Simulation summary

crystal & space group & system & method & remark & result \\
\hline
rhombohedral graphite (C) & R-3m & Cl substituting for C, 1.56% Cl & r2SCAN+rVV10 & doubtful: the cell's symmetry or starting geometry may have kept it from a lower structure & a 2.464 Å; c-axis length 10.18 Å; avg. dopant–NN distance (3 neighbors) 1.761 Å; relative change in volume per atom 1.950 % \\
Ti$_3$Nb$_3$Al$_{10}$ & Cmmm, No. 65 & substitutional tantalum on the niobium site (next to 12 Al), 1 out of 6 & r²SCAN & - & a 7.832 Å; lattice constant b 16.64 Å; c-axis length 3.911 Å; avg. dopant–NN distance (12 neighbors) 2.836 Å; relative change in volume per atom -0.071 % \\